First-principles data

MgPb3Sn2S6 (P3m1), Ag substituting for Pb (site 1 of 3), 1 in 9; r2SCAN; substitution energy E_sub 1.17 eV
monoclinic Sr₂MgTeO₆ (No. 12), Se replacing O (SeO) (5-fold site), 1 of 24 replaced; MS1 (remark: doubtful: it includes the strain energy of another functional's geometry); substitution energy E_sub 5.21 eV
orthorhombic In₄P₃As (No. 24), S replacing As (SAs), 1 of 4 replaced; PBEsol; substitution energy E_sub -0.05 eV
trigonal Ga₇AlTe₄Se₄ (No. 156), Pb replacing Ga (PbGa) (site 5 of 7), 1 of 21 replaced; rVV10; substitution energy E_sub 1.42 eV
Rb2PbZnF6 (Fm-3m), O substituting for F, 1 in 24; PBEsol+D3(BJ) (remark: doubtful: it includes the strain energy of another functional's geometry); substitution energy E_sub 3.39 eV
monoclinic Au₃Ag₇In₂ (No. 10), Zn replacing In (ZnIn), 1 of 4 replaced; SevenNet-0 (machine-learned potential); substitution energy E_sub 0.26 eV
cubic V₂W (No. 227), Mn replacing vanadium (Mn_V), 1 of 16 replaced; PET-OMat-S (machine-learned potential); substitution energy E_sub -0.20 eV
tetragonal YPtAg₂ (No. 139), In replacing Ag (InAg), 1 of 18 replaced; SevenNet-0 (machine-learned potential); substitution energy E_sub -0.18 eV
AlB2-type TiB₂ (No. 191), Se replacing B (SeB), 1 of 16 replaced; LDA (remark: doubtful: it includes the strain energy of another functional's geometry); substitution energy E_sub 6.28 eV
Nb3Ir4Zn (P4/mmm), Rh substituting for Ir (next to 4 Ir and 8 Nb), 1 in 16; SG4 (remark: doubtful: it includes the strain energy of another functional's geometry); substitution energy E_sub 0.18 eV
tetragonal BiAlO₃ (No. 99), Hg replacing Al (HgAl), 1 of 8 replaced; LDA (remark: doubtful: it includes the strain energy of another functional's geometry); substitution energy E_sub 8.94 eV
LiAlSi2O6 (C222), Ge substituting for Al, 1 in 4; PBEsol; substitution energy E_sub 5.85 eV
TiAg2Al9 (P4/mmm), Mg substituting for Ag, 1 in 8; HSE06; substitution energy E_sub -0.35 eV
tau-MnAl (P4/mmm), Zn substituting for Mn, 1 in 16; r2SCAN+rVV10; substitution energy E_sub 0.70 eV
monoclinic Mg₆ZnAl (No. 12), Li replacing Zn (LiZn), 1 of 4 replaced; optB88-vdW (remark: doubtful: it includes the strain energy of another functional's geometry); substitution energy E_sub -0.15 eV
trigonal ZrTi₃C₂ (No. 164), P replacing C (PC) (next to 6 Ti), 1 of 12 replaced; PET-OMat-S (machine-learned potential); substitution energy E_sub 0.12 eV